First-principles data

r2SCAN meta-GGA gives BiK5O5 (space group C2) a m_h* along c of 1.8 m₀ and a m_h* (⊥ bc plane) of 49 m₀.
r2SCAN meta-GGA predicts that CoKC4O4 (space group C2/c) has a hole effective mass along [010] of 8.9 m₀ and a hole mass 22° off [101] of 40 m₀.
r2SCAN+U predicts that CsFeHPO4F2 (space group C222_1) has a m_h* along c of 11 m₀ and a m*_h,a of 31 m₀.
r2SCAN+rVV10 gives VCoRb2S4 (space group Fddd) a m*_h,a of 1.2 m₀ and a m_h* along c of 17 m₀.
r2SCAN meta-GGA predicts that NpIn2Cl3F3 (space group Amm2) has a m*_h,a of 0.39 m₀, a hole effective mass along [010] of 0.89 m₀ and a m_h* along c of 1.9 m₀.
r2SCAN+rVV10 predicts that TmNdK2S4 (space group P2/m) has a m*_h,a of 0.63 m₀, a hole effective mass along [010] of 0.64 m₀ and a hole effective mass m_h* normal to the (001) plane of 3.4 m₀.
r2SCAN+rVV10 predicts that C16H18 (space group C2/c) has a hole effective mass along [010] of 1.5 m₀, a hole mass 2° off [101] of 4.7 m₀ and a hole mass 3° off [10−1] of 10 m₀.
r2SCAN+rVV10 predicts that In3PbTl3Br8 (space group R-3m) has a hole effective mass in the ab plane of 0.43 m₀ and a m_h* along c of 0.39 m₀.
r2SCAN+U predicts that V4O3F9 (space group P1) has a hole effective mass along [010] of 1.7 m₀.
r2SCAN meta-GGA gives Na5ReO6 (space group C2/m) a hole effective mass at 2° from the c axis of 11 m₀, a hole mass 2° off the bc-plane normal of 17 m₀ and a hole effective mass along [010] of 28 m₀.
r2SCAN meta-GGA predicts that Sr4Hf3O10 (space group I4/mmm) has a hole effective mass in the ab plane of 3.0 m₀ and a m_h* along c of 1.8 m₀.
r2SCAN meta-GGA gives BiCuMgS3 (space group P21/m) a hole effective mass along [010] of 0.49 m₀, a hole mass 16° off [10−1] of 7.1 m₀ and a hole mass 12° off [101] of 44 m₀.